Calculated properties

According to DFT-r2SCAN, an H atom (neighbours Ga at 1.54 Å (which has 5 O), Ga at 2.13 Å (3 O); nearest O at 2.32 and 2.52 Å) at an O vacancy holding one H (charge -1; as H on metal; the missing O was bonded to 3 Ga; nearest metals Ga at 1.7 Å, Ga at 1.7 Å, Ga at 2.0 Å, Ga at 3.3 Å and Ga at 3.3 Å) in glassy Ga$_{2}$O$_{3}$ (remark: such values missed their lab check, which had only other elements; a learned potential made the glass; metals trap two of the electrons) has a C_Q(²H) of 0.089 MHz and a quadrupolar asymmetry of 0.01. According to DFT-r2SCAN, an H atom (neighbours Zn at 1.65 Å (which has 3 O), In at 1.83 Å (4 O); nearest O at 2.35 and 2.53 Å) at an O vacancy holding two H (charge 0; as two H on metals; the missing O was bonded to 2 In and 2 Zn; nearest metals Zn at 2.1 Å, Zn at 2.1 Å, In at 2.2 Å, In at 2.8 Å and Zn at 3.2 Å) in In-Zn-O in the amorphous phase (In:Zn at. ratio 1:5) (remark: such values missed their lab check, which had only other elements; a learned potential made the glass) has a C_Q(²H) of 0.070 MHz and a quadrupolar asymmetry of 0.39. According to HSE06 on r2SCAN geometries, an H atom (neighbours In at 1.86 Å (which has 5 O), In at 1.89 Å (5 O); nearest O at 2.26 and 2.58 Å) at an O vacancy with one H 3.2 Å away (charge -1; as H on metal; the missing O was bonded to 4 In; the metals nearest to the vacant site are In at 1.8 Å, In at 1.8 Å, In at 2.4 Å, In at 3.8 Å and In at 3.8 Å) in In-Ga-O in the amorphous phase (In:Ga at. ratio 3:1) (remark: such values missed their lab check, which had only other elements; a learned potential made the glass; metals trap two of the electrons, and in HSE06 such forms are almost never as stable as charge +1) has a C_Q(²H) of 0.050 MHz and a quadrupolar asymmetry of 0.40. At the HSE06 on r2SCAN geometries level, an H atom (of a hydroxyl; nearest O at 1.001 and 1.66 Å; its O has Ga at 1.87 Å (which has 4 O), Zn at 2.00 Å (4 O)) at interstitial H (charge -1; as a hydroxyl; nearest metals Ga at 2.5 Å, Zn at 2.5 Å, In at 3.0 Å, In at 3.0 Å and Ga at 3.0 Å) in amorphous phase of In-Ga-Zn-O with 1:3:6 cation stoichiometry (remark: such values missed their lab check, which had only other elements; a learned potential made the glass; it may ionize in a larger cell; metals trap two of the electrons, and in HSE06 such forms are almost never as stable as charge +1) shows a C_Q(²H) of 0.193 MHz and a quadrupolar asymmetry of 0.06.